DFT results

Within SevenNet-l3i5 (machine-learned potential), the neutral palladium vacancy (site 2 of 5) in tetragonal intermetallic NbPd$_{14}$Au (P4/mmm) (32-atom cell, from the pure elements) is found to have a defect formation energy of 0.65 eV.
The (11-20) surface of Fe3Ga2 (R-3m) (4.0 Å film) was studied in HSE12 (remark: doubtful: the cells may be in different spin or electronic states, so their differences needn't come from the stated change), where its net magnetization equals 1.80 μB per atom.